Formula; Symmetry; System; Theory; Result
Na1 Se2; I-42d; S-on-Se substitution (4-fold site), 1 in every 32 substituted; r²SCAN; "lattice constant a 10.25 Å; lattice constant c 12.10 Å; mean distance from the doped site to its nearest neighbour 2.224 Å; change in volume per atom -0.480 %"
Ge3 Nb4 Si5 Ti4; Pm; Pb-on-Si substitution (site 3 of 5), 1 in every 10 substituted; r²SCAN; "lattice constant a 8.913 Å; lattice constant b 3.607 Å; lattice constant c 9.006 Å; mean distance from the doped site to its 12 nearest neighbours 2.950 Å; change in volume per atom 3.137 %"
SC16 GaAs; -; Pt-on-Ga substitution, 1 in every 32 substituted; r²SCAN; "lattice constant a 6.956 Å; mean distance from the doped site to its 4 nearest neighbours 2.451 Å; change in volume per atom -0.266 %"
La1 Pt3 Sn1; P4mm; -; r²SCAN; "lattice constant a 4.170 Å; lattice constant c 6.164 Å"